First-principles data

| formula | space group | theory | result |
|---|---|---|---|
| AlAu2Ca2 | C2/m, monoclinic | r²SCAN | atomic volume 23 Å3/atom |
| Ca2Rh12Si7 | P-3 | r²SCAN | partial DOS of Ca 3d states at EF per eV and Ca atom 0.22; partial DOS of Rh 4d states at EF per eV and Rh atom 0.46; partial DOS of Si 3p states at EF per eV and Si atom 0.27 |
| BCu2H2LiO10P2 | C2/c, monoclinic | r²SCAN | incompressibility 67 GPa |
| Ruddlesden-Popper CdCl4Cs2 | - | r2SCAN+rVV10 | mean Cs Bader volume 38.3 Å³; mean Cd Bader volume 15.3 Å³; mean Cl Bader volume 32.5 Å³ |